Simulation summary

| crystal | space group | theory | result |
|---|---|---|---|
| orthorhombic GeSi<sub>2</sub>As<sub>3</sub> | Cmc2<sub>1</sub> | r2SCAN+rVV10, without spin-orbit coupling, at 300 K | electron DOS mass 1.15 m0; DOS effective mass m<sub>d</sub>* for holes 0.38 m0 |
| tetragonal SnBa<sub>2</sub>O<sub>2</sub>S<sub>2</sub> | I4/mmm | r2SCAN+rVV10 | electron DOS mass 0.30 m0; DOS effective mass m<sub>d</sub>* for holes 2.94 m0; closest approach in energy of the next band to the lowest conduction band in the vicinity of the CBM 2.77 eV; minimum directional electron effective mass 0.17 m0; maximum directional electron effective mass 0.41 m0; abs(E<sub>c</sub>↑ − E<sub>c</sub>↓) 0.00 eV |
| monoclinic HfBi<sub>2</sub>O<sub>4</sub>S | Pc | r2SCAN+rVV10 | electron DOS mass 0.41 m0; DOS effective mass m<sub>d</sub>* for holes 4.92 m0; closest approach in energy of the next band to the lowest conduction band in the vicinity of the CBM 0.17 eV; minimum directional electron effective mass 0.21 m0; maximum directional electron effective mass 10.27 m0; abs(E<sub>c</sub>↑ − E<sub>c</sub>↓) 0.00 eV |
| monoclinic Ga<sub>2</sub>ZnLi<sub>2</sub>O<sub>5</sub> | Cm | a calculation of effective masses (r2SCAN on HSE06's structure, without spin-orbit coupling) | electron DOS mass 0.42 m0; DOS effective mass m<sub>d</sub>* for holes 4.83 m0; direction-averaged hole mass 3.25 m0; closest approach in energy of the next band to the lowest conduction band in the vicinity of the CBM 1.35 eV; minimum directional electron effective mass 0.35 m0; maximum directional electron effective mass 0.63 m0 |
| tetragonal ZrNb<sub>2</sub>WO<sub>20</sub>As<sub>4</sub> | P4 | r2SCAN+rVV10, without spin-orbit coupling, at 300 K | electron DOS mass 2.31 m0; DOS effective mass m<sub>d</sub>* for holes 4.54 m0 |
| wurtz-stannite CdLi<sub>2</sub>GeO<sub>4</sub> | - | a calculation of effective masses (r2SCAN on HSE06's structure, without spin-orbit coupling) | electron DOS mass 0.37 m0; DOS effective mass m<sub>d</sub>* for holes 6.88 m0; direction-averaged hole mass 2.77 m0; closest approach in energy of the next band to the lowest conduction band in the vicinity of the CBM 2.69 eV; minimum directional electron effective mass 0.34 m0; maximum directional electron effective mass 0.42 m0 |
| tetragonal Zr<sub>3</sub>GeO<sub>8</sub> | I-42m | r²SCAN | electron DOS mass 2.82 m0; DOS effective mass m<sub>d</sub>* for holes 4.11 m0; closest approach in energy of the next band to the lowest conduction band in the vicinity of the CBM 0.00 eV; minimum directional electron effective mass 1.17 m0; maximum directional electron effective mass 3.78 m0; abs(E<sub>c</sub>↑ − E<sub>c</sub>↓) 0.00 eV |
| orthorhombic Cd2AsBr | Pmc2_1 | r2SCAN+rVV10 | electron DOS mass 0.13 m0; DOS effective mass m<sub>d</sub>* for holes 2.51 m0; closest approach in energy of the next band to the lowest conduction band in the vicinity of the CBM 1.14 eV; minimum directional electron effective mass 0.11 m0; maximum directional electron effective mass 0.17 m0; abs(E<sub>c</sub>↑ − E<sub>c</sub>↓) 0.00 eV |
| Tl2NiMnO6 | Ibca | r2SCAN+U | electron DOS mass 1.40 m0; DOS effective mass m<sub>d</sub>* for holes 2.25 m0; closest approach in energy of the next band to the lowest conduction band in the vicinity of the CBM 0.00 eV; minimum directional electron effective mass 0.71 m0; maximum directional electron effective mass 2.02 m0; abs(E<sub>c</sub>↑ − E<sub>c</sub>↓) 0.00 eV |
| rhombohedral Cd<sub>2</sub>Hf<sub>2</sub>C<sub>3</sub>N<sub>8</sub> | R-3m | r²SCAN | electron DOS mass 1.20 m0; DOS effective mass m<sub>d</sub>* for holes 5.29 m0; closest approach in energy of the next band to the lowest conduction band in the vicinity of the CBM 0.36 eV; minimum directional electron effective mass 0.64 m0; maximum directional electron effective mass 3.46 m0; abs(E<sub>c</sub>↑ − E<sub>c</sub>↓) 0.00 eV |
| rhombohedral RhScO<sub>3</sub> | R3c | r2SCAN+rVV10, without spin-orbit coupling, at 300 K | electron DOS mass 10.10 m0; DOS effective mass m<sub>d</sub>* for holes 15.39 m0 |
| orthorhombic Lu<sub>2</sub>Sn<sub>2</sub>O<sub>7</sub> (lutetium stannate) | Imma | a calculation of effective masses (r2SCAN on HSE06's structure, without spin-orbit coupling) | electron DOS mass 0.32 m0; DOS effective mass m<sub>d</sub>* for holes 5.33 m0; direction-averaged hole mass 1.28 m0; closest approach in energy of the next band to the lowest conduction band in the vicinity of the CBM 2.26 eV; minimum directional electron effective mass 0.31 m0; maximum directional electron effective mass 0.36 m0 |
| Zr3SnO8 | P-4m2 | a calculation of effective masses (r2SCAN on HSE06's structure, without spin-orbit coupling) | electron DOS mass 0.63 m0; DOS effective mass m<sub>d</sub>* for holes 3.70 m0; direction-averaged hole mass 3.69 m0; closest approach in energy of the next band to the lowest conduction band in the vicinity of the CBM 0.23 eV; minimum directional electron effective mass 0.50 m0; maximum directional electron effective mass 1.17 m0 |
| trigonal SnTiO<sub>3</sub> | P-31c | r2SCAN, without spin-orbit coupling, at 300 K | electron DOS mass 7.09 m0; DOS effective mass m<sub>d</sub>* for holes 0.49 m0 |
| orthorhombic Sb<sub>4</sub>TeS<sub>5</sub> | Pmn2<sub>1</sub> | r2SCAN+D4, without spin-orbit coupling, at 300 K | electron DOS mass 2.04 m0; DOS effective mass m<sub>d</sub>* for holes 1.09 m0 |
| monoclinic Ga<sub>3</sub>Ca<sub>2</sub>Si<sub>3</sub>O<sub>12</sub>F | P2<sub>1</sub>/m | r²SCAN | electron DOS mass 0.45 m0; DOS effective mass m<sub>d</sub>* for holes 5.86 m0; closest approach in energy of the next band to the lowest conduction band in the vicinity of the CBM 1.44 eV; minimum directional electron effective mass 0.44 m0; maximum directional electron effective mass 0.49 m0; abs(E<sub>c</sub>↑ − E<sub>c</sub>↓) 0.00 eV |